Calculated properties

InAu3Sn [Pmmn], (100) surface, 5.5 Å film by DFT (PBEsol) -> surface energy 0.72 J/m2
Ta10Nb [C2/m], (001) surface, 21.3 Å film by SevenNet-l3i5 (machine-learned potential) -> surface energy 2.36 J/m2
orthorhombic HfSbTe [Immm, no. 71], (100) slab, 7.7 Å film by DFT (PBEsol) -> surface energy 1.23 J/m2
rhombohedral SrAg₂Zn [R3m, no. 160], (11-20) slab, 4.5 Å film by rev-vdW-DF2 (remark: doubtful: it includes the strain energy of another functional's geometry) -> surface energy 0.75 J/m2
L21 ErCu₂In, (110) slab, 9.2 Å film by MACE-MPA-0 (machine-learned potential) -> surface energy 1.09 J/m2
trigonal Ga₂PSb [P3m1, no. 156], (11-20) slab, 6.1 Å film by DFT (PBEsol) -> surface energy 0.53 J/m2
rhombohedral PtNi₂Ge₄ [R-3m, no. 166], (0001) slab, 16.9 Å film by r2SCAN-L (remark: doubtful: it includes the strain energy of another functional's geometry) -> surface energy 1.08 J/m2
tetragonal Ti₄NO [I4₁md, no. 109], (110) slab, 12.3 Å film by hybrid DFT (HSE06) (remark: doubtful: it includes the strain energy of another functional's geometry) -> surface energy 2.87 J/m2
orthorhombic Ir₂NiCu₂Al₅ [Amm2, no. 38], (010) slab, 6.3 Å film by r2SCAN+rVV10 (remark: doubtful: it includes the strain energy of another functional's geometry) -> surface energy 1.76 J/m2
trigonal CsYCdBr₆ [P312, no. 149], (11-20) slab, 10.7 Å film by DFT (r2SCAN) -> surface energy 0.19 J/m2
tetragonal ScW [P4/nmm, no. 129], (100) slab, 11.2 Å film by DFT (r2SCAN) -> surface energy 2.30 J/m2
Zn2SnAs3 [Cc], (010) surface, 12.2 Å film by HISS (remark: doubtful: it includes the strain energy of another functional's geometry) -> surface energy 0.72 J/m2
monoclinic NaCdSbS₃ [C2/c, no. 15], (001) slab, 16.5 Å film by DFT-LDA (remark: doubtful: it includes the strain energy of another functional's geometry) -> surface energy 0.21 J/m2
tetragonal RbMgSb [P4/nmm, no. 129], (100) slab, 12.1 Å film by DFT (PBEsol) -> surface energy 0.45 J/m2
tetragonal V₈Ir [I4/mmm, no. 139], (110) slab, 12.6 Å film by hybrid DFT (HSE06) (remark: doubtful: it includes the strain energy of another functional's geometry) -> surface energy 3.09 J/m2
hexagonal Sc₃NiAl₃Si₂ [P-62m, no. 189], (10-10) slab, 17.0 Å film by hybrid DFT (HSE06) (remark: doubtful: it includes the strain energy of another functional's geometry) -> surface energy 1.40 J/m2
HgZn4S3Se2 [Imm2], (100) surface, 3.9 Å film by DFT (r2SCAN) -> surface energy 0.34 J/m2
tetragonal Mn₂Hg₅ [P4/mbm, no. 127], (100) slab, 4.9 Å film by DFT (PBEsol) -> surface energy 0.69 J/m2
B11 TiAg, (101) slab, 13.5 Å film by DFT (r2SCAN) -> surface energy 1.83 J/m2
monoclinic Au₃Sn₂Bi [P2₁/m, no. 11], (010) slab, 8.4 Å film by DFT (r2SCAN) -> surface energy 0.54 J/m2
rhombohedral Y₂Ga₃Al₃ [R-3m, no. 166], (0001) slab, 9.3 Å film by r2SCAN+rVV10 (remark: doubtful: it includes the strain energy of another functional's geometry) -> surface energy 1.25 J/m2
rhombohedral W₆Ag [R-3, no. 148], (10-10) slab, 6.9 Å film by PET-OMat-S (machine-learned potential) -> surface energy 2.49 J/m2
cubic SrMgLaIn [F-43m, no. 216], (110) slab, 8.4 Å film by HSE03 (remark: doubtful: it includes the strain energy of another functional's geometry) -> surface energy 0.67 J/m2
rhombohedral RuPt [R-3m, no. 166], (11-20) slab, 4.1 Å film by MS-PBEl (remark: doubtful: it includes the strain energy of another functional's geometry) -> surface energy 2.63 J/m2
Nb3In [P4/mmm], (110) surface, 4.8 Å film by optB86b-vdW (remark: doubtful: it includes the strain energy of another functional's geometry) -> surface energy 1.93 J/m2
triclinic Pb₅Sn₂S₇ [P-1, no. 2], (010) slab, 13.0 Å film by PET-OMat-S (machine-learned potential) -> surface energy 0.17 J/m2
α-cristobalite silicon dioxide [P4₁2₁2, no. 92], (001) slab, 7.0 Å film by optB88-vdW (remark: doubtful: it includes the strain energy of another functional's geometry) -> surface energy 1.96 J/m2; vs experiment: SiO2 (amorphous): mean surface energy 0.26 J/m² (siloxane (Si-O-Si) surface)
CrGe [P6/mmm], (10-10) surface, 10.0 Å film by PET-OMat-S (machine-learned potential) -> surface energy 1.65 J/m2
HgGeSe [P3m1], (11-20) surface, 7.9 Å film by DFT (PBEsol) -> surface energy 0.27 J/m2
rhombohedral Pb₃Sn₂Se₄Te [R3m, no. 160], (11-20) slab, 6.5 Å film by r2SCAN+rVV10 (remark: doubtful: it includes the strain energy of another functional's geometry) -> surface energy 0.53 J/m2
orthorhombic Ag₂SiSe₃ [Cmc2₁, no. 36], (100) slab, 18.0 Å film by SevenNet-l3i5 (machine-learned potential) -> surface energy 0.06 J/m2
tetragonal VNi₂Ga [P4/mmm, no. 123], (110) slab, 5.6 Å film by DFT-LDA (remark: doubtful: it includes the strain energy of another functional's geometry) -> surface energy 2.35 J/m2